Computed values

PBE gives TiNbAl2 [R-3m] (at the lattice parameters of TiCoAl2) a mean NN distance of 2.674 Å and a mean bond length between the Nb site and its 12 nearest neighbours of 2.755 Å.
PBEsol gives NbWAsP3 [Cm] (under biaxial strain of +2.4% in the (001) plane, other dimensions fixed) a mean NN distance of 2.484 Å, a distance from arsenic to the closest atom in its first coordination shell of 2.630 Å and a maximum first-shell bond length around arsenic of 2.916 Å.
PBE+D3(BJ) gives ordered WSe1.25Te0.75 [P3m1] (under biaxial strain of +1.5% in the (0001) plane, other dimensions fixed) a mean NN distance of 2.597 Å, a distance from selenium to the closest atom in its first coordination shell of 2.553 Å and a maximum first-shell bond length around selenium of 2.563 Å.
r²SCAN gives ordered Hf0.5Zr0.5O2 [I-4m2] (applied [110]–[001] shear of +1.5%) a mean NN distance of 2.066 Å, a distance from hafnium to the closest atom in its first coordination shell of 2.062 Å and a maximum first-shell bond length around hafnium of 2.128 Å.
PBEsol gives ordered Ge0.75Si0.25O2 [R-3] (at the lattice parameters of Sn3SiO8) a mean NN distance of 1.950 Å and a mean bond length between the Ge site and its 6 nearest neighbours of 2.060 Å.
PBE+D3(BJ) gives ordered W0.5Mo0.5Se2 [Pmma] (under biaxial strain of +2% in the (100) plane, other dimensions fixed) a mean NN distance of 2.542 Å, a distance from tungsten to the closest atom in its first coordination shell of 2.540 Å and a maximum first-shell bond length around tungsten of 2.546 Å.
PBE gives Ga2AlP3 [P3m1] (applied [11-20]–[1-100] shear of +1.2%) a mean NN distance of 2.378 Å, a distance from aluminum to the closest atom in its first coordination shell of 2.376 Å and a maximum first-shell bond length around aluminum of 2.385 Å.
PBEsol predicts that TaHf3Si3Ge [Pm] (at the lattice parameters of TaTi3Si3Ge) has a mean NN distance of 2.575 Å and a mean bond length between the Hf site and its 12 nearest neighbours of 2.783 Å.